Calculated properties

Within r²SCAN + T-matrix and Boltzmann transport, Ge_C in zinc blende SiC (defect density 1e20 cm-3, +2 charge state, 2 unpaired spins, electron-phonon scattering not included) (remark: this method missed its lab check on dopants that give free carriers; leaves out scattering by the defect's spin or reorientation; may not be converged in the phonon mesh; rough, as its electronic state depends on the k-points) is found to have a lattice thermal conductivity at 300 K (with only the defect's mass change) of 239 W/(m K).